First-principles data

According to r2SCAN meta-GGA, the neutral Rh(Ir) defect in Ir₂RhPt (P4/mmm) (32-atom host supercell) has a density of states within about 0.4 eV of the Fermi level of 1.272 states/eV per atom.